First-principles data

HfZr2TiSi8 (space group Amm2) by PBEsol => density of states within about 0.4 eV of the Fermi energy 0.272 states/eV per atom
lanthanum iridium nickel phosphide La2Ir3NiP4 (space group P-4m2), neutral vacancy on the iridium sublattice (5-fold site), 40-atom cell, from the pure elements by HSE06 (remark: doubtful: it includes the strain energy of another functional's geometry) => ΔEf 2.16 eV